DFT results

LaSc2MgCu4 (No. 166)
functional: r²SCAN
mean Bader basin volume (La): 24.4 Å³
mean Bader basin volume (Sc): 12.5 Å³
mean Bader basin volume (Mg): 6.2 Å³
mean Bader basin volume (Cu): 24.3 Å³

pseudocubic cadmium indium selenide
functional: r2SCAN+rVV10
mean Bader basin volume (Cd): 21.9 Å³
mean Bader basin volume (In): 21.0 Å³
mean Bader basin volume (Se): 34.0 Å³

LaSiTe3 (P21/c)
functional: r2SCAN+rVV10
mean Bader basin volume (La): 23.9 Å³
mean Bader basin volume (Si): 15.4 Å³
mean Bader basin volume (Te): 40.4 Å³

HgH4TeO6 (Pna21)
functional: r2SCAN+rVV10
mean Bader basin volume (Hg): 21.8 Å³
mean Bader basin volume (H): 1.5 Å³
mean Bader basin volume (Te): 8.5 Å³
mean Bader basin volume (O): 15.1 Å³

C11H6As2Fe3O9 (Cmc21)
functional: r2SCAN+rVV10
mean Bader basin volume (Fe): 10.0 Å³
mean Bader basin volume (H): 6.6 Å³
mean Bader basin volume (C): 10.6 Å³
mean Bader basin volume (As): 19.8 Å³
mean Bader basin volume (O): 19.7 Å³

Sr2La2MgMnO8 (No. 25)
functional: r2SCAN+U
mean Bader basin volume (Sr): 15.9 Å³
mean Bader basin volume (La): 18.2 Å³
mean Bader basin volume (Mg): 4.3 Å³
mean Bader basin volume (Mn): 6.4 Å³
mean Bader basin volume (O): 13.3 Å³

Ca3MgZn8 (No. 160)
functional: r²SCAN
mean Bader basin volume (Ca): 14.2 Å³
mean Bader basin volume (Mg): 8.4 Å³
mean Bader basin volume (Zn): 21.8 Å³

Zr3PdZn2 (No. 123)
functional: r²SCAN
mean Bader basin volume (Zr): 16.1 Å³
mean Bader basin volume (Pd): 22.7 Å³
mean Bader basin volume (Zn): 19.7 Å³

ZrRh4Zn3 (No. 166)
functional: r²SCAN
mean Bader basin volume (Zr): 11.7 Å³
mean Bader basin volume (Rh): 17.3 Å³
mean Bader basin volume (Zn): 11.2 Å³

CuAu3Zn2 (No. 65)
functional: r²SCAN
mean Bader basin volume (Cu): 11.2 Å³
mean Bader basin volume (Au): 19.3 Å³
mean Bader basin volume (Zn): 11.1 Å³

RhPt (No. 12)
functional: r²SCAN
mean Bader basin volume (Rh): 13.5 Å³
mean Bader basin volume (Pt): 15.5 Å³

CsTaWO6 (No. 74)
functional: r²SCAN
mean Bader basin volume (Cs): 36.4 Å³
mean Bader basin volume (Ta): 8.9 Å³
mean Bader basin volume (W): 8.5 Å³
mean Bader basin volume (O): 14.4 Å³

VIr7 (No. 225)
functional: r²SCAN
mean Bader basin volume (V): 8.6 Å³
mean Bader basin volume (Ir): 14.8 Å³

Hf2Co12Si7 (No. 174)
functional: r²SCAN
mean Bader basin volume (Hf): 12.9 Å³
mean Bader basin volume (Co): 11.9 Å³
mean Bader basin volume (Si): 11.3 Å³

Ra2CaPuO6 (C2/m)
functional: r2SCAN+U
mean Bader basin volume (Ra): 26.9 Å³
mean Bader basin volume (Ca): 11.2 Å³
mean Bader basin volume (Pu): 13.4 Å³
mean Bader basin volume (O): 14.7 Å³

Mn2PtAuSb2 (No. 160)
functional: r²SCAN
mean Bader basin volume (Mn): 13.6 Å³
mean Bader basin volume (Pt): 24.3 Å³
mean Bader basin volume (Au): 24.8 Å³
mean Bader basin volume (Sb): 24.9 Å³

K5NpF9 (No. 36)
functional: r2SCAN+U
mean Bader basin volume (K): 18.9 Å³
mean Bader basin volume (Np): 15.2 Å³
mean Bader basin volume (F): 15.9 Å³

Rb2Tl2SnCl6 (No. 12)
functional: r2SCAN+rVV10
mean Bader basin volume (Rb): 27.8 Å³
mean Bader basin volume (Tl): 33.0 Å³
mean Bader basin volume (Sn): 22.4 Å³
mean Bader basin volume (Cl): 34.7 Å³

C8H9CuN5O3S (No. 2)
functional: r2SCAN+rVV10
mean Bader basin volume (Cu): 11.0 Å³
mean Bader basin volume (C): 9.3 Å³
mean Bader basin volume (O): 15.6 Å³
mean Bader basin volume (N): 11.5 Å³
mean Bader basin volume (H): 5.9 Å³
mean Bader basin volume (S): 25.0 Å³

La2MgPd4Sb3 (No. 115)
functional: r²SCAN
mean Bader basin volume (La): 23.4 Å³
mean Bader basin volume (Mg): 6.9 Å³
mean Bader basin volume (Pd): 23.5 Å³
mean Bader basin volume (Sb): 25.3 Å³

La6NiZn5 (Immm)
functional: r²SCAN
mean Bader basin volume (La): 25.0 Å³
mean Bader basin volume (Ni): 25.5 Å³
mean Bader basin volume (Zn): 26.3 Å³

V-phase Ti4Ni4Si7
functional: r²SCAN
mean Bader basin volume (Ti): 10.3 Å³
mean Bader basin volume (Ni): 12.0 Å³
mean Bader basin volume (Si): 14.7 Å³

bismuth copper oxysulfide (BiCuOS) (No. 20)
functional: r²SCAN
mean Bader basin volume (Bi): 18.8 Å³
mean Bader basin volume (Cu): 19.3 Å³
mean Bader basin volume (O): 12.4 Å³
mean Bader basin volume (S): 26.2 Å³

Pd2Pt2Cu5 (No. 2)
functional: r²SCAN
mean Bader basin volume (Pd): 14.8 Å³
mean Bader basin volume (Pt): 17.5 Å³
mean Bader basin volume (Cu): 10.9 Å³